First-principles data

The reaction Ge-H* + HfCl4 → Ge-Cl* + HfHCl3 on 2×1 reconstruction of the Si0.5Ge0.5 (100) surface terminated with one hydrogen per dimerized atom (A = 1.22 nm² per cell) was studied in rev-vdW-DF2//r2SCAN+rVV10 (remark: r2SCAN+rVV10 missed its lab check on barriers; one random arrangement of the alloy), where its ΔE‡ (from the adsorbed state) equals 1.08 eV and its apparent barrier (transition state vs. separated reactants) equals 0.63 eV.
An O atom (bonded to 1 Al at 1.71 Å and 1 In at 2.01 Å with an angle of 140°; 0.1 Å into the InAs from the interface) in a stack of Al2O3 on InAs(001) (In-term.) was studied in r2SCAN ΔSCF on HSE06 geometries (remark: atoms' shifts narrowly missed their lab check; one small model of the interface; includes this model's interface dipole), where its O 1s core-level shift with respect to the mean binding energy in the a-Al2O3 interior equals -2.15 eV.